DFT results

With r2SCAN, we obtain for a nearest-neighbor Sn_C–H_i pair in cubic diamond (carbon) (global-minimum configuration found for each charge state) (remark: the pair may not be bound) a lowest of the three principal elastic dipole components, charge -1, Fermi level pinned to the VBM (positive = lattice dilation) of 43.5 eV, an elastic dipole P_mid (intermediate eigenvalue, positive for outward expansion of the crystal), charge -1, E_F = VBM of 55.2 eV and a most positive principal value of the elastic dipole tensor for charge state -1, Fermi level pinned at the VBM (positive for an expansive defect) of 89.5 eV.
With r2SCAN, we obtain for a nearest-neighbor Mg_In–P_In pair in ZB indium phosphide (charge 0, C1 symmetry, local vibrational mode: the 9th highest of 12 found about its light atoms, in a phonon gap) (remark: further local modes may be missing) a fractional contribution of the defect's magnesium atom to the kinetic energy of the mode of 0.26, a proportion of the vibrational mode's kinetic energy localised on one phosphorus atom 2.25 Å from the defect's phosphorus of 0.07, a fractional contribution to the mode kinetic energy from a P neighbour 2.55 Å away from the Mg of the defect of 0.07, a fractional contribution of the defect's phosphorus atom to the kinetic energy of the mode of 0.07, a squared amplitude of the normalised mass-weighted eigenvector on a P atom 2.51 Å from the defect Mg, larger of 2 such values of 0.04 and a fractional contribution of a nearby indium atom to the kinetic energy of the mode (greater of 2 such contributions) of 0.04.
With HSE06 on r²SCAN geometries, we obtain for a Zn atom (neighbours O at 1.85, 1.86 and 2.01 Å; nearest metal Zn at 2.86 Å; 2.15 Å from the defect) at an O vacancy (charge +2; the missing O was bonded to 1 In and 3 Zn; nearest metals Zn at 1.8 Å, Zn at 2.0 Å, Zn at 2.2 Å, In at 2.4 Å and Ga at 3.5 Å) in amorphous In-Ga-Zn oxide (In:Ga:Zn = 1:1:4) (remark: such values missed their lab check; a learned potential made the glass; the sign means little, as η is near 1) a ⁶⁷Zn quadrupolar coupling constant C_Q of 45.9 MHz and a quadrupolar asymmetry parameter η_Q of 0.99.
Calculations on a C atom (in CH3; bonded to 3 H, and to Si of the surface) of reacted AlMe2(OiPr) (split into C4H10AlFO (with F from the slab, on F) and CH3 (on Si)) on β-Si3N4(0001) with 6.0 F and 6.0 NH per nm² (0.67 nm⁻² coverage) with PBEsol ΔSCF on r²SCAN+rVV10 geometries (remark: not checked against measurements; other products may be lower) yield a C 1s core-electron binding energy shift (ΔCEBE) relative to C attached to 3 H and Al in an isolated (CH3)2AlOCH(CH3)2 molecule of -0.46 eV.
With HSE06 on r²SCAN geometries, we obtain for an O atom (bonded to 3 In and 1 Zn; 3.50 Å from the defect) at an O vacancy (charge 0; the missing O was bonded to 2 In and 2 Ga; nearest metals In at 1.9 Å, Ga at 2.1 Å, Ga at 2.2 Å, In at 2.4 Å and Zn at 2.9 Å) in amorphous phase of In-Ga-Zn-O with 2:1:2 cation stoichiometry (remark: such values missed their lab check; a learned potential made the glass; it may ionize in a larger cell) a NQCC C_Q for ¹⁷O of -3.84 MHz.
Calculations on Si–Si bond scission by aqueous OH⁻ in Si(OH)3-Si(SiH3)(GeH3)2 (SiGe cluster model) (3 extra explicit H2O, [etchant] = 1 M, associative pathway) with PBE0-D3(BJ)/SMD//B3LYP-D4 (remark: this method missed its lab check; the change with temperature is unreliable) yield a log10 of the per-bond transition state theory rate in s⁻¹ at 80 °C in 1 M etchant of 3.6.
Calculations on decomposition of adsorbed CH3N(CH)NH2 to adsorbed CH3NCH and adsorbed NH2 on the W(110) surface with harmonic transition-state theory on r²SCAN+rVV10//rev-vdW-DF2 (remark: the same calculation in rev-vdW-DF2 missed its lab check on barriers) yield a log10 of the rate constant of the forward reaction in s⁻¹ at 200 °C of 9.4, a log10 of the rate constant of the forward reaction in s⁻¹ at 300 °C of 10.1, a log10 of the rate constant of the forward reaction in s⁻¹ at 400 °C of 10.6 and a log10 of the site-normalized backward rate constant in s⁻¹ at unit coverages, 300 °C of -14.5.
With r2SCAN, we obtain for an O atom (bonded to 2 Ga and 2 Zn; 3.87 Å from the defect) at an O vacancy holding two H (charge 0; as two H on metals; the missing O was bonded to 4 Zn; nearest metals Zn at 1.6 Å, Zn at 1.8 Å, Zn at 2.3 Å, Zn at 2.6 Å and Zn at 3.4 Å) in a-GaZnO (Ga:Zn = 1:2) (remark: not checked against measurements; a learned potential made the glass; with the core hole its sign may differ) an initial-state O 1s binding energy relative to the average for oxygen in the defect-free film of 0.03 eV and an initial-state chemical shift of the O 1s XPS binding energy from the same atom's defect-free value of -0.06 eV.
Calculations on a C atom (in C4FeO4; bonded to O and Fe; C-O 1.15 Å, C-Fe 1.79 Å; one of 2 alike) of the adsorbed product of the step Fe(CO)5 → Fe(CO)4* + CO on hydroxyl-covered (0001) face of alpha-Al2O3 bearing 15.3 bridged OH groups per square nanometre (0.73 nm⁻² coverage) with HSE06 ΔSCF on r²SCAN+rVV10 geometries (remark: not checked against measurements; the product may have lower forms; less sure, as electrons probably drifted into a level that the hole pulls down) yield a core-level C 1s binding-energy shift (relative to C bonded to O and Fe in gaseous Fe(CO)5, a mean over 5 such atoms) of -2.05 eV.
Calculations on Al on Zr's site next to Cl on O's site in monoclinic ZrO2 (P21/c) (charge -1, spin 1/2, on the O site with 3 Zr at a mean 2.09 Å, about C1 symmetry, nucleus: Zr with 6 O at 2.11 to 2.29 Å and 1 Cl at 2.52 Å, with the most spin) with PBEsol on HSE06 geometries (remark: hardly checked against measurements for such a metal; the orbital term is left out, and may be large; the isotropic part lacks core polarization) yield an anisotropic component (A∥ − A_iso)/2 of the ⁹¹Zr hyperfine tensor of -9.06 MHz.
Calculations on interstitial Ga near the interface of amorphous SiO2 on amorphous InGaZnO4 (model 2) (2.3 Å into the amorphous SiO2 from interface 2, bonded to 5 O at charge +3, bonded to 1 O at charge +1, Fermi level at the VBM of amorphous InGaZnO4, against α-Ga) with HISS (remark: one site in one model; its depth differs with its charge; a hybrid's energy for a metal is a doubtful reference; not checked against measurements) yield an E^f (q = +2) of -4.82 eV.
Calculations on a surface Si atom (bonded to 2 Si and 4 Ti, and to Si of the adsorbate; 0.1 Å above the adsorbate-free surface's top heavy atom) beside reacted SiMe2Cl2 (split into C2H6ClSi (on Si and Ti) and Cl (on Ti)) on bare TiSi2 (001) substrate (C54 phase) (0.64 nm⁻² coverage) with r²SCAN+rVV10 (remark: the thin slab distorts; the surface is metastable, as it has a lower form; other products may be lower) yield a Si-Si bond length (min) of 2.54 angstrom, an upper end of the Si–Si bond-length range of 2.61 angstrom, a smallest bonded Si–Ti distance of 2.65 angstrom, a d_max(Si–Ti) of 2.91 angstrom and a surface–adsorbate Si–Si bond distance of 2.33 angstrom.
With r²SCAN with semicore states, we obtain for an O atom (bonded to 2 In, 1 Ga and 1 Zn at 1.90 to 2.20 Å) in amorphous phase of In-Ga-Zn-O with 2:1:3 cation stoichiometry (melt-quench model no. 5, without defects) (remark: such values missed their lab check; a learned potential made the glass) a NQCC C_Q for ¹⁷O of 2.76 MHz.
Calculations on Zn-decorated Σ27 (115)[1-10] STGB in face-centered cubic Cu (dopant on Cu site, 3.01 dopant atoms/nm²) with LAK + Landauer transport (remark: the same calculation in r2SCAN missed its lab check on pure metals' clean boundaries; may depend on the cell's size; may not be converged; the boundary changed form in its last relaxation) yield a solute contribution to the specific grain boundary resistance of 0.019 fΩ m², a specific resistance of 0.143 fΩ m², an average reflection probability R of 13.9 % and an area-normalised Landauer conductance, G/A of 0.9702 ×10¹⁵ S/m².
Calculations on a Pd_N center in V2N (divanadium nitride) (P-31m) (most favorable crystallographically distinct site, rich conditions limited only by the pure elements or spontaneous vacancies, no other intermetallics or compounds included) with PBEsol on r²SCAN geometries (remark: not checked against measurements) yield a solution energy of Pd under V-rich conditions, relative to bulk Pd of 3.83 eV and a solution energy of Pd under N-rich conditions, relative to bulk Pd of 7.20 eV.
With r²SCAN+rVV10//rev-vdW-DF2, we obtain for TiO(CH3CH(CH3)O) adsorbed on N/Ti-terminated TiN(100) (remark: the same calculation in rev-vdW-DF2 missed its lab check) a formation energy (reference phases: Ti(s), CH4(g), H2O(g), H2(g)) of -1.36 eV.